DFT results

Formula, Symmetry, Case, Functional, Result
CsB2TaO6, Pmn2_1, "hafnium-on-tantalum substitution, 1 out of 4", r2SCAN meta-GGA, calculated widest band gap in the vicinity of the Fermi level 3.612 eV; calculated E_gap (HOMO-LUMO) 0.764 eV
hexagonal GaTe, -, "beryllium-on-tellurium substitution, Be doping level: 25%", rVV10, density of electronic states g(E) within roughly 0.4 eV on either side of the Fermi level 0.144 states/eV per atom
ordered In0.4Ga0.6P0.8As0.2, Cm, "neutral indium-site vacancy (next to 4 P), 30 atoms per supercell", r2SCAN meta-GGA, average outward displacement of the defect's nearest neighbors -0.214 angstrom; displacement d_max of the most displaced host atom 0.290 angstrom
MgZn2P2, P-3m1, "(11-20) surface, 5.9 Å film", WC, ionization potential 4.97 eV